Simulation summary

[r²SCAN] LaPd5 in P6/mmm, (11-21) surface: workfunction = 4.31 eV
[r²SCAN] LiPdSi in P63/mmc, (0001) surface: workfunction = 3.45 eV
[r²SCAN] Tm2Ir2Cu in Immm, (101) surface: workfunction = 3.16 eV
[r²SCAN] Be (beryllium) in P63/mmc, no. 194, (10-11) surface plane: workfunction = 5.08 eV; vs expt.: Be (P63/mmc): work function = 5 eV (photoelectric effect)
[r2SCAN+rVV10] Ac2TeSe in R-3m, (10-17) surface: workfunction = 2.96 eV
[r²SCAN] TaZn2Al(110) surface in P4/mmm, no. 123: workfunction = 4.27 eV
[r²SCAN] NbRhP(012) surface in Pnma, no. 62: workfunction = 4.31 eV
[r2SCAN+rVV10] La2MgAl7(112) surface in P-4m2, no. 115: workfunction = 4.11 eV
[r²SCAN] Ir3Sn4(101) surface in Pnma, no. 62: workfunction = 4.39 eV
[r²SCAN] Y4GeSe3 in I4/mmm, (100) surface: workfunction = 2.77 eV
[r2SCAN+rVV10] CuNb4Se8(0001) surface in P63/mmc, no. 194: workfunction = 5.09 eV
[r²SCAN] La2Au3Ge(110) surface in Fmmm, no. 69: workfunction = 3.42 eV
[r²SCAN] hexagonal close-packed yttrium(20-23) surface: workfunction = 2.95 eV; vs expt.: Y (hcp, P63/mmc): work function = 3.1 eV (polycrystal)
[LDA] FeB-type hafnium monoboride(211) surface in Pnma, no. 62: workfunction = 3.84 eV
[r2SCAN+rVV10] TlPb4Se5(114) surface in I4/mmm, no. 139: workfunction = 4.67 eV
[r²SCAN] Pd2In(013) surface in Pnma, no. 62: workfunction = 4.63 eV
[r²SCAN] Ta3GaC in Cmcm, (011) surface: workfunction = 4.15 eV
[r²SCAN] Rh3Si4(011) surface in Pnma, no. 62: workfunction = 4.75 eV
[r²SCAN] Ge5Se6 in C2/m, (110) surface: workfunction = 4.96 eV
[r²SCAN] Fe2Ni8Ge in C2/m, (31-1) surface: workfunction = 4.41 eV
[r²SCAN] CaRhSn2(021) surface in Cmcm, no. 63: workfunction = 3.49 eV
[r²SCAN] La3Co4Si4(103) surface in Immm, no. 71: workfunction = 3.04 eV
[r²SCAN] In5Ge(010) surface in Cmmm, no. 65: workfunction = 3.96 eV
[r²SCAN] Cu6ZnAl3(10-4) surface in P21/m, no. 11: workfunction = 4.44 eV
[r²SCAN] Ba3Ta5O15(101) surface in P4/mbm, no. 127: workfunction = 2.39 eV
[r²SCAN] LuPtP(101) surface in Pnma, no. 62: workfunction = 2.93 eV
[r²SCAN] Nb2RuB2 in P4/mnc, (212) surface: workfunction = 4.23 eV
[r²SCAN] CaNi2Ge2(105) surface in I4/mmm, no. 139, spin-unpolarized: workfunction = 3.65 eV
[r²SCAN] Rh2Zn3Sn2(10-12) surface in P63/mmc, no. 194: workfunction = 4.30 eV
[r²SCAN] Ti2VC2(20-1) surface in C2/m, no. 12: workfunction = 3.91 eV
[r2SCAN+rVV10] A15 Mo3Sn(110) surface: workfunction = 4.59 eV
[r²SCAN] YTi2Ir2(105) surface in I4/mmm, no. 139: workfunction = 3.48 eV